First-principles data

At the CCSD(T)//ωB97X-D3(BJ) level, the gas-phase abstraction NbBr5 + SiH3 → NbBr4 + SiH3Br (remark: the same calculation in ωB97M-V missed its lab check on transition metals' reaction enthalpies) shows a reaction enthalpy at 298 K of -176.8 kJ/mol.

At the ωB97M-V//ωB97X-D3(BJ) level, the gas-phase addition MoOCl3 + SiH4 → MoH(SiH3O)Cl3 (remark: not checked against measurements) shows a reaction enthalpy at 298 K of -34.7 kJ/mol, a Gibbs energy of reaction at 100 °C and 1 bar of 14.7 kJ/mol, a Gibbs energy of reaction at 200 °C and 1 bar of 28.7 kJ/mol, a Gibbs energy of reaction at 300 °C and 1 bar of 42.6 kJ/mol and a Gibbs energy of reaction at 400 °C and 1 bar of 56.5 kJ/mol.

According to r²SCAN-D4//PBE0-D3(BJ), the gas-phase reaction Al(dmap)(CH3)2 → Al(CH3)2 + dmap (dmap: 1-dimethylamino-2-propoxide) (remark: not checked against measurements) has a reaction enthalpy at 298 K of 528.7 kJ/mol.

At the r²SCAN-D4//ωB97X-D3(BJ) level, the gas-phase reaction Si(OCH3)3(CH2CH2CH3) + Si(NH2)4 → Si(NH2)3(NHSi(OCH3)2(CH2CH2CH3)) + CH3OH (second reactant: a molecular model of an amino group; surface modeled: silicon nitride) (remark: not checked against measurements) shows a reaction enthalpy at 298 K of 32.0 kJ/mol.

According to PBE0-D3(BJ)//ωB97X-D3(BJ), the gas-phase oxidative addition Rh(C2H4)Cp + SiH4 → RhH(C2H4)(SiH3)Cp (remark: the same calculation in ωB97M-V missed its lab check on transition metals' reaction enthalpies) has a reaction enthalpy at 298 K of -174.7 kJ/mol.

According to ωB97M-V//PBE0-D3(BJ), the gas-phase reaction AlMe2Cl + NH3 → AlMe2(NH2) + HCl (remark: not checked against measurements) has a reaction enthalpy at 298 K of 71.6 kJ/mol, a Gibbs energy of reaction at 298 K and 1 bar of 75 kJ/mol, a Gibbs energy of reaction at 500 K and 1 bar of 77 kJ/mol and a Gibbs energy of reaction at 700 K and 1 bar of 77 kJ/mol.

At the PBE0-D3(BJ) level, the gas-phase reaction SiMe3(nBu) → SiHMe3 + C4H8 (C4H8: 1-butene) (remark: not checked against measurements) shows a reaction enthalpy at 298 K of 130.6 kJ/mol and a reaction entropy at 298 K and 1 bar of 163 J/(mol K).

According to PBE0-D3(BJ), the gas-phase reaction Ga(nPr)Cl2 → GaHCl2 + propene (remark: not checked against measurements) has a reaction enthalpy at 298 K of 128.9 kJ/mol and a reaction entropy at 298 K and 1 bar of 158 J/(mol K).

At the ωB97M-V//ωB97X-D3(BJ) level, CuCl + SiCl2 → Cu(SiCl3) (insertion, gas phase) (remark: this method missed its lab check on transition metals' reaction enthalpies) shows a reaction enthalpy at 298 K of -171.9 kJ/mol, a Gibbs energy of reaction at 100 °C and 1 bar of -112.3 kJ/mol, a Gibbs energy of reaction at 200 °C and 1 bar of -96.0 kJ/mol, a Gibbs energy of reaction at 300 °C and 1 bar of -79.8 kJ/mol and a Gibbs energy of reaction at 400 °C and 1 bar of -63.6 kJ/mol.

According to PBE0-D3(BJ), the gas-phase reaction SiH2F2 → SiHF2 + H (remark: not checked against measurements) has a reaction enthalpy at 298 K of 380.8 kJ/mol and a reaction entropy at 298 K and 1 bar of 124 J/(mol K).

At the optB88-vdW//PBE0-D3(BJ) level, the gas-phase reaction CH2CHI → CH2CH + I shows a reaction enthalpy at 298 K of 265.3 kJ/mol.

At the PW6B95-D3(BJ)//ωB97X-D3(BJ) level, the oxidative addition Co(CH2CHCH2)(CO)2(g) + H2O(g) → CoH(CH2CHCH2)(OH)(CO)2(g) (remark: the same calculation in ωB97M-V missed its lab check on transition metals' reaction enthalpies; a species has a lower, rearranged form) shows a reaction enthalpy at 298 K of 98.1 kJ/mol.

At the ωB97M-V//PBE0-D3(BJ) level, the gas-phase reaction Ta(NtBu)(NEtMe)3 + NH3 → Ta(NtBu)(NH2)(NEtMe)2 + HNEtMe (remark: not checked against measurements) shows a reaction enthalpy at 298 K of 6.5 kJ/mol, a Gibbs energy of reaction at 298 K and 1 bar of -7 kJ/mol, a Gibbs energy of reaction at 500 K and 1 bar of -18 kJ/mol and a Gibbs energy of reaction at 700 K and 1 bar of -30 kJ/mol.

According to PBE0-D3(BJ)//ωB97X-D3(BJ), the gas-phase oxidative addition W(CO)5 + CH3OH → WH(CH3O)(CO)5 (remark: the same calculation in ωB97M-V missed its lab check on transition metals' reaction enthalpies) has a reaction enthalpy at 298 K of 13.0 kJ/mol.

At the r²SCAN-D4//PBE0-D3(BJ) level, the gas-phase reaction GeMe3(O2CH) → GeHMe3 + CO2 (remark: not checked against measurements) shows a reaction enthalpy at 298 K of 38.0 kJ/mol.

At the r²SCAN-D4//ωB97X-D3(BJ) level, the vapor-phase conversion of NbI5 and AlH(CH3)2 into NbHI4 and Al(CH3)2I by exchange of ligands (remark: not checked against measurements) shows a reaction enthalpy at 298 K of -77.7 kJ/mol.

According to PBE0-D3(BJ), the gas-phase reaction As(OiPr)3 + NH3 → As(NH2)(OiPr)2 + iPrOH (remark: not checked against measurements) has a reaction enthalpy at 298 K of 28.3 kJ/mol and a reaction entropy at 298 K and 1 bar of 37 J/(mol K).

According to PBE0-D3(BJ), the gas-phase reaction InH2(NH2) → InH + NH3 (remark: not checked against measurements) has a reaction enthalpy at 298 K of 21.9 kJ/mol and a reaction entropy at 298 K and 1 bar of 118 J/(mol K).

According to r²SCAN-D4//PBE0-D3(BJ), the gas-phase reaction TeH(SMe) → Te + MeSH (remark: not checked against measurements; spin-orbit coupling is treated only roughly) has a reaction enthalpy at 298 K of 124.6 kJ/mol.

At the PBE0-D3(BJ)//ωB97X-D3(BJ) level, the gas-phase oxidative addition RhCp(CO) + H2 → RhH2Cp(CO) (remark: the same calculation in ωB97M-V missed its lab check on transition metals' reaction enthalpies) shows a reaction enthalpy at 298 K of -158.7 kJ/mol.

At the PBE0-D3(BJ)//ωB97X-D3(BJ) level, the vapor-phase conversion of SiH3N(CH3)2 and SiH2Cl2 into SiH3Cl and SiH2ClN(CH3)2 by exchange of ligands (remark: not checked against measurements) shows a reaction enthalpy at 298 K of -19.9 kJ/mol.

According to PBE0-D3(BJ), the gas-phase reaction SnCl4 + NH3 → SnCl3(NH2) + HCl (remark: not checked against measurements) has a reaction enthalpy at 298 K of 68.6 kJ/mol and a reaction entropy at 298 K and 1 bar of 23 J/(mol K).

According to RPBE//PBE0-D3(BJ), the gas-phase reaction Al(CH3)ClF → AlClF + CH3 (remark: not checked against measurements) has a reaction enthalpy at 298 K of 312.8 kJ/mol.

According to rev-vdW-DF2//PBE0-D3(BJ), the gas-phase reaction HF → F + H (remark: not checked against measurements) has a reaction enthalpy at 298 K of 587.1 kJ/mol.

At the CCSD(T)//ωB97X-D3(BJ) level, the gas-phase formation of Ta(SiHCl2)F4 and HF from TaF5 and SiH2Cl2 by silylation (remark: not checked against measurements) shows a reaction enthalpy at 298 K of 179.7 kJ/mol.

According to ωB97M-V//ωB97X-D3(BJ), MoO2I2 + H2 → Mo(OH)2I2 (addition, gas phase) (remark: not checked against measurements) has a reaction enthalpy at 298 K of -23.0 kJ/mol, a Gibbs energy of reaction at 100 °C and 1 bar of 10.8 kJ/mol, a Gibbs energy of reaction at 200 °C and 1 bar of 20.3 kJ/mol, a Gibbs energy of reaction at 300 °C and 1 bar of 29.8 kJ/mol and a Gibbs energy of reaction at 400 °C and 1 bar of 39.3 kJ/mol.

According to PW6B95-D3(BJ)//ωB97X-D3(BJ), the oxidative addition Co(CH2CHCH2)(CO)2(g) + NH3(g) → CoH(CH2CHCH2)(NH2)(CO)2(g) (remark: the same calculation in ωB97M-V missed its lab check on transition metals' reaction enthalpies; a species has a lower, rearranged form) has a reaction enthalpy at 298 K of 126.1 kJ/mol.

At the ωB97M(2)//PBE0-D3(BJ) level, the gas-phase reaction NbEt5 + H2O → NbEt4(OH) + C2H6 (remark: not checked against measurements) shows a reaction enthalpy at 298 K of -158.3 kJ/mol.

At the RPBE//PBE0-D3(BJ) level, the gas-phase reaction Al(CH3CH(CH2)CH3)2I → AlI + CH3CH(CH3)CH2CH2CH(CH3)CH3 (remark: not checked against measurements) shows a reaction enthalpy at 298 K of 67.0 kJ/mol.

According to ωB97M-V//ωB97X-D3(BJ), the oxidative addition RhCl(PF3)(g) + SiH4(g) → RhH(SiH3)Cl(PF3)(g) (remark: this method missed its lab check on transition metals' reaction enthalpies) has a reaction enthalpy at 298 K of -162.8 kJ/mol, a Gibbs energy of reaction at 100 °C and 1 bar of -108.2 kJ/mol, a Gibbs energy of reaction at 200 °C and 1 bar of -93.5 kJ/mol, a Gibbs energy of reaction at 300 °C and 1 bar of -78.9 kJ/mol and a Gibbs energy of reaction at 400 °C and 1 bar of -64.6 kJ/mol.

According to CCSD(T)//PBE0-D3(BJ), the gas-phase reaction BH2Br → BBr + H2 (remark: not checked against measurements) has a reaction enthalpy at 298 K of 262.3 kJ/mol.

At the optB88-vdW//PBE0-D3(BJ) level, the gas-phase reaction SiHBr3 → SiHBr2 + Br (remark: not checked against measurements) shows a reaction enthalpy at 298 K of 356.8 kJ/mol.